Simulation summary

Formula	Symmetry	System	Method	Remark	Result
β-gallium(III) oxide	-	Zn replacing Ga neighboring Hf replacing Ga, +1 charge state, spin-1/2, at Ga sites with 4 and 6 O neighbors at average distances of 1.84 and 2.00 Å respectively, near-C1 symmetry	DD-PBE0 on HSE06 geometries	-	total spin population on the Ga atoms -0.02 electrons; total spin population on the Hf atoms 0.00 electrons; total spin population on the O atoms 1.02 electrons; total spin population on the Zn atoms 0.00 electrons
alpha-gallium(III) nitride	-	missing Ga atom neighboring Mn replacing Ga, spin-5/2 center with charge 0, near-Cs symmetry	PBEsol on HSE06 geometries	may be spin-contaminated; not a gapped ground state in this method	total spin population on the Ga atoms 0.15 electrons; total spin population on the Mn atoms 2.72 electrons; total spin population on the N atoms 2.12 electrons
zinc-blende gallium(III) phosphide	F-43m, cubic	missing Ga atom neighboring O replacing P, -1 charge state, S = 1/2, symmetry close to C1	PBEsol on HSE06 geometries	-	total spin population on the Ga atoms 0.14 electrons; total spin population on the O atoms 0.00 electrons; total spin population on the P atoms 0.86 electrons